* La–Ge co-doped polar o-phase ZrO₂ (Pca2_1) with La on 6.25% and Ge on 3.12% of cation sites, compensated by vacancies on 1.56% of O sites, stress-free, one quasi-random Zr29La2GeO63 cell, uniform polarization reversal with oxygen crossing the cation planes, through Pbcm: DFT-PBEsol (remark: not checked against measurements) switching barrier 126.5 meV per formula unit, energy of the reversed state relative to the start, with the dopants left in place 11.4 meV per formula unit, spontaneous polarization (half the charge switched along c) 72.2 μC/cm²
* cation-deficient wurtzite Al₀.₆₇Sc₀.₃₃N with 2.08% of cation sites vacant to compensate Hf on 6.25% of cation sites, stress-free, one quasi-random Al28Sc16Hf3N48 cell, uniform polarization reversal through the layered hexagonal structure: r²SCAN+rVV10 (remark: not checked against measurements) switching barrier 56.3 meV per formula unit, energy of the reversed state relative to the start, with the dopants left in place 7.0 meV per formula unit, spontaneous polarization (half the charge switched along c) 93.2 μC/cm²
* La–Si co-doped polar o-phase Hf₀.₅Zr₀.₅O₂ (Pca2_1) with La on 6.25% and Si on 3.12% of cation sites, compensated by vacancies on 1.56% of O sites, stress-free, one quasi-random Zr15Hf14La2SiO63 cell, uniform polarization reversal with the polar and spacer layers swapping roles: DFT-r2SCAN (remark: not checked against measurements; includes an atom's hop to another site) switching barrier 50.5 meV per formula unit, energy of the reversed state relative to the start, with the dopants left in place 10.7 meV per formula unit, spontaneous polarization (half the charge switched along c) 46.8 μC/cm²
* substoichiometric polar Pca2_1 Hf₀.₅Zr₀.₅O₂ with uncompensated oxygen vacancies occupying 1.56% of the O sublattice, stress-free, one quasi-random Hf16Zr16O63 cell, uniform polarization reversal with oxygen crossing the cation planes, through Pbcm: DFT-PBEsol (remark: not checked against measurements) switching barrier 141.1 meV per formula unit, energy of the reversed state relative to the start, with the dopants left in place -0.1 meV per formula unit, spontaneous polarization (half the charge switched along c) 66.1 μC/cm²
* wurtzite GaN with Ge on 12.5% of the cation sites and compensating vacancies on 4.17% of the cation sites, stress-free, one quasi-random Ga40Ge6N48 cell, uniform polarization reversal through the layered hexagonal structure: HSE06 on r²SCAN+rVV10 geometries (remark: not checked against measurements) switching barrier 425.5 meV per formula unit
* HfO₂:Sr (Pca2₁, 3.12% cation-site substitution, 1.56% of O sites vacant for charge balance), (111) film at -1% biaxial strain, one quasi-random Hf31SrO63 cell, uniform polarization reversal through the tetragonal structure: DFT (LDA) (remark: not checked against measurements; the tetragonal structure is distorted) switching barrier 78.7 meV per formula unit, energy of the reversed state relative to the start, with the dopants left in place 33.8 meV per formula unit, spontaneous polarization (half the charge switched along c) 53.8 μC/cm²
* wurtzite ZnO with Mg on 4.17% of the cation sites, stress-free, one quasi-random Zn46Mg2O48 cell, lowest unconstrained path found for polarization reversal in 48 formula units: DFT-r2SCAN (remark: not checked against measurements) switching barrier 58.8 meV per formula unit
* polar orthorhombic (Pca21) ZrO2 with Ge on 6.25% of the cation sites, stress-free, one quasi-random Zr30Ge2O64 cell, uniform polarization reversal with oxygen crossing the cation planes, through Pbcm: r²SCAN+rVV10 (remark: not checked against measurements) switching barrier 143.3 meV per formula unit, energy of the reversed state relative to the start, with the dopants left in place 0.2 meV per formula unit, spontaneous polarization (half the charge switched along c) 77.0 μC/cm²
* Sc-doped wurtzite GaN with Sc on 50% of cation sites, (0001) film at -3% biaxial strain, one quasi-random Ga24Sc24N48 cell, lowest unconstrained path found for polarization reversal in 48 formula units: DFT-PBEsol (remark: not checked against measurements) switching barrier 75.5 meV per formula unit
* Hf₀.₅Zr₀.₅O₂:Gd (Pca2₁, 6.25% cation-site substitution, 1.56% of O sites vacant for charge balance), (111) film at -1% biaxial strain, one quasi-random Hf15Zr15Gd2O63 cell, lowest unconstrained path found for polarization reversal in 32 formula units: DFT-r2SCAN (remark: not checked against measurements) switching barrier 42.6 meV per formula unit
* La- and Nb-codoped o-ZrO₂ (Pca2₁), La at 3.12% and Nb at 3.12% of the cation sublattice, stress-free, one quasi-random Zr30LaNbO64 cell, lowest unconstrained path found for polarization reversal in 32 formula units: HSE06 on r²SCAN+rVV10 geometries (remark: not checked against measurements) switching barrier 29.3 meV per formula unit
* Pca21-phase HfO₂ with yttrium on 6.25% of its cation sites, 1.56% of its O sites vacant to compensate and a further 1.56% vacant without compensation, stress-free, one quasi-random Hf30Y2O62 cell, uniform polarization reversal with oxygen crossing the cation planes, through Pbcm: DFT (LDA) (remark: not checked against measurements) switching barrier 157.6 meV per formula unit, energy of the reversed state relative to the start, with the dopants left in place 11.9 meV per formula unit, spontaneous polarization (half the charge switched along c) 66.9 μC/cm²
* Hf₀.₅Zr₀.₅O₂:Al (Pca2₁, 6.25% cation-site substitution, 1.56% of O sites vacant for charge balance), (001) film at -2% biaxial strain, one quasi-random Hf15Zr15Al2O63 cell, uniform polarization reversal with oxygen crossing the cation planes, through Pbcm: r²SCAN+rVV10 (remark: not checked against measurements) switching barrier 122.0 meV per formula unit, energy of the reversed state relative to the start, with the dopants left in place 14.5 meV per formula unit, spontaneous polarization (half the charge switched along c) 70.8 μC/cm²
* polar Pca2₁ phase of Hf₀.₅Zr₀.₅O₂ with 3.12 cat.% Ti, stress-free, one quasi-random Zr16Hf15TiO64 cell, uniform polarization reversal with oxygen crossing the cation planes, through Pbcm: DFT-PBEsol (remark: not checked against measurements) switching barrier 144.1 meV per formula unit, energy of the reversed state relative to the start, with the dopants left in place 0.0 meV per formula unit, spontaneous polarization (half the charge switched along c) 67.3 μC/cm²
* ZrO₂:Gd (Pca2₁, 6.25% cation-site substitution, 1.56% of O sites vacant for charge balance), (001) film at 0% biaxial strain, one quasi-random Zr30Gd2O63 cell, uniform polarization reversal through the tetragonal structure: HSE06 on r²SCAN+rVV10 geometries (remark: not checked against measurements) switching barrier 27.2 meV per formula unit
* wurtzite Al₀.₆₇Sc₀.₃₃N with Ca on 6.25% of the cation sites and compensating vacancies on 2.08% of the N sites, stress-free, one quasi-random Al29Sc16Ca3N47 cell, uniform polarization reversal through the layered hexagonal structure: DFT-r2SCAN (remark: not checked against measurements) switching barrier 79.1 meV per formula unit, energy of the reversed state relative to the start, with the dopants left in place 25.1 meV per formula unit, spontaneous polarization (half the charge switched along c) 94.5 μC/cm²
* Gd–Sc co-doped polar o-phase ZrO₂ (Pca2_1) with Gd on 3.12% and Sc on 3.12% of cation sites, compensated by vacancies on 1.56% of O sites, stress-free, one quasi-random Zr30GdScO63 cell, uniform polarization reversal through the tetragonal structure: r²SCAN+rVV10 (remark: not checked against measurements) switching barrier 31.6 meV per formula unit, energy of the reversed state relative to the start, with the dopants left in place 8.9 meV per formula unit, spontaneous polarization (half the charge switched along c) 49.1 μC/cm²
* Hf/C co-substituted wurtzite AlN (8.33% of cation sites Hf, 8.33% of anion sites C), stress-free, one quasi-random Al44Hf4C4N44 cell, lowest unconstrained path found for polarization reversal in 48 formula units: DFT-r2SCAN (remark: not checked against measurements) switching barrier 83.2 meV per formula unit
* B-doped wurtzite AlN with B on 25% of cation sites, stress-free, one quasi-random Al36B12N48 cell, uniform polarization reversal through the layered hexagonal structure: HSE06 on r²SCAN+rVV10 geometries (remark: not checked against measurements) switching barrier 303.4 meV per formula unit
* polar orthorhombic (Pca21) Hf0.5Zr0.5O2 with Al on 12.5% of the cation sites and Ta on 12.5% of the cation sites, stress-free, one quasi-random Hf12Zr12Al4Ta4O64 cell, uniform polarization reversal with the polar and spacer layers swapping roles: DFT-PBEsol (remark: not checked against measurements) switching barrier 25.3 meV per formula unit, energy of the reversed state relative to the start, with the dopants left in place 8.3 meV per formula unit, spontaneous polarization (half the charge switched along c) 38.7 μC/cm²
* polar orthorhombic Hf₀.₅Zr₀.₅O₂ (space group Pca2₁), (111) film at -2% biaxial strain, one quasi-random Hf16Zr16O64 cell, lowest unconstrained path found for polarization reversal in 32 formula units: r²SCAN+rVV10 (remark: not checked against measurements) switching barrier 26.8 meV per formula unit
* ZrO₂:Ca (Pca2₁, 3.12% cation-site substitution, 1.56% of O sites vacant for charge balance), (111) film at +3% biaxial strain, one quasi-random Zr31CaO63 cell, lowest unconstrained path found for polarization reversal in 32 formula units: DFT-PBEsol (remark: not checked against measurements) switching barrier 11.1 meV per formula unit
* Li-B co-doped wurtzite ZnO with 16.7% Li and 16.7% B on the cation sites, stress-free, one quasi-random Zn32Li8B8O48 cell, lowest unconstrained path found for polarization reversal in 48 formula units: r²SCAN+rVV10 (remark: not checked against measurements) switching barrier 67.2 meV per formula unit
* La-doped wurtzite GaN with La on 16.7% of cation sites, (0001) film at +3% biaxial strain, one quasi-random Ga40La8N48 cell, lowest unconstrained path found for polarization reversal in 48 formula units: HSE06 on r²SCAN+rVV10 geometries (remark: not checked against measurements) switching barrier 54.2 meV per formula unit